formula & space group & case & method & result \\
\hline
SrNi2Pt3 & P6/mmm & - & r²SCAN & calculated Eg 0.00 eV \\
Ca3Pt4Ge13 & Pm-3n & - & r²SCAN & magnetization M 0.00 μ_B/atom \\
SrCa2GeI2 & C2 & - & G0W0@r²SCAN (with r²SCAN's spin-orbit coupling added) & calculated Eg^dir (G0W0+SOC) 1.57 eV; calculated Eg,dir − Eg (G0W0+SOC) 0.15 eV \\
HfKO4Rb & C2/c, no. 15 & - & r²SCAN & magnetization M 0.00 μ_B/atom \\
AuC2V3 & R-3m, no. 166 & - & r²SCAN & magnetization M 0.00 μ_B/atom \\
Ga4ScV & I-4m2, no. 119 & (116) surface plane & RPBE & RPBE-calculated nitrogen adsorption energy ΔE_N* -1.00 eV \\
AlCo3Nb2 & P63/mmc, no. 194 & - & r²SCAN & average energy of a set of vacancies 2.34 eV \\
Tl2InTi15O12Te6 & Amm2 & - & r²SCAN & formation energy from the elements -2.05 eV/atom \\